a vacuum-separated HfO$_2$ (010) slab containing 4 cation layers and constructed from the monoclinic structure (space group P21/c) (uncovered surfaces) was studied in r2SCAN+rVV10 (remark: not checked against measurements; it may have no barrier to the lower form; only metastable), where its d_1,2 (cation layers numbered from the surface, mean of both surfaces) equals 2.587 Å and its d_2,3 (cation layers numbered from the surface, mean of both surfaces) equals 2.615 Å. Within r2SCAN+rVV10, a free-standing (110) slab of tetragonal (P42/nmc) Hf$_{0.5}$Zr$_{0.5}$O$_2$ with 6 cation layers (indices in the a, b, c = 3.6, 3.6, 5.2 Å setting, Hf/Zr alternating plane by plane, after adsorption of 4 H$_2$O per side per 26 Å² cell) (remark: not checked against measurements) is found to have a d_1,2 (cation layers numbered from the surface, mean of both surfaces) of 2.533 Å, a d_2,3 (cation layers numbered from the surface, mean of both surfaces) of 2.525 Å and a d_3,4 (cation layers numbered from the surface, mean of both surfaces) of 2.535 Å.